{"compound": "TiAl4", "space_group": "C2/m", "system": "(100) surface, 10.9 Å film", "method": "DFT (PBE)", "surface energy per unit area [J/m2]": 1.4}
{"compound": "Cd2SeTe", "space_group": "P3m1", "system": "(11-20) surface, 6.7 Å film", "method": "DFT-LDA", "remark": "doubtful: it includes the strain energy of another functional's geometry", "surface energy per unit area [J/m2]": 0.4}
{"compound": "HfTa(11-20) surface", "space_group": "R-3m", "system": "d_slab = 7.6 Å", "method": "r2SCAN meta-GGA", "remark": "doubtful: it includes the strain energy of another functional's geometry", "surface energy per unit area [J/m2]": 2.1}
{"compound": "zinc blende gallium monophosphide(1 1 0) surface", "space_group": "F-43m", "system": "d_slab = 7.8 Å", "measured": "surface energy 0.94 J/m² ((110) face, fracture energy, fracture experiments)", "method": "PET-OMat-S (machine-learned potential)", "surface energy per unit area [J/m2]": 0.7}
{"compound": "BiS2 (bismuth disulfide)", "space_group": "C2/m", "system": "(0 0 1) surface, d_slab = 13.2 Å", "method": "DFT-LDA", "remark": "doubtful: it includes the strain energy of another functional's geometry", "surface energy per unit area [J/m2]": 0.4}
{"compound": "rock salt silver monochloride(0 0 1) surface", "system": "d_slab = 11.2 Å", "method": "r2SCAN meta-GGA", "remark": "doubtful: it includes the strain energy of another functional's geometry", "surface energy per unit area [J/m2]": 0.2}
{"compound": "ZnSiSb2(11-20) surface", "space_group": "P3m1", "system": "d_slab = 6.5 Å", "method": "PET-OMat-S (machine-learned potential)", "surface energy per unit area [J/m2]": 0.3}
{"compound": "rutile vanadium(IV) oxide(1 0 0) surface", "space_group": "P42/mnm", "system": "d_slab = 11.5 Å", "method": "DFT (PBE)", "surface energy per unit area [J/m2]": 0.5}
{"compound": "TaSi2 (tantalum disilicide)", "space_group": "I4/mmm", "system": "(0 0 1) surface, d_slab = 8.2 Å", "method": "PET-OMAD-S (machine-learned potential)", "surface energy per unit area [J/m2]": 2.2}
{"compound": "rock-salt InN", "space_group": "Fm-3m", "system": "(110) surface, 8.2 Å film", "method": "MACE-MPA-0 (machine-learned potential)", "surface energy per unit area [J/m2]": 1.5}
{"compound": "rutile-type calcium dibromide(0 0 1) surface", "space_group": "P42/mnm", "system": "d_slab = 11.0 Å", "method": "SCAN", "remark": "doubtful: it includes the strain energy of another functional's geometry", "surface energy per unit area [J/m2]": 0.4}
{"compound": "NbReSi(10-10) surface", "space_group": "P-62m", "system": "d_slab = 11.8 Å", "method": "DFT (PBEsol)", "surface energy per unit area [J/m2]": 2.9}